Simulation summary

Crystal; Symmetry; Case; Theory; ΔE_sub [eV]
In2MnTeO8; Cmmm; Cd_In center, 1 in 4; r²SCAN; 3.04
ZrNbAlC; P-3m1; Ge substituting for Al, 1 in 8; r²SCAN; -0.37
NbCo4Ni; F-43m; Hf_Nb center, 1 in 4; r²SCAN; -0.71
Sc8As3Se4; C2/m; Ga_As center (site 2 of 2), 1 in 6; PBEsol; 1.96